DFT (PBEsol) predicts that MgZnSSe [#156] has a volume per atom of 22.5 Å³/atom.
DFT (PBE) gives Mn<sub>3</sub>S<sub>2</sub>Te [#156] (remark: not the ground state) a magnetic moment per atom of 2.43 μ_B/atom.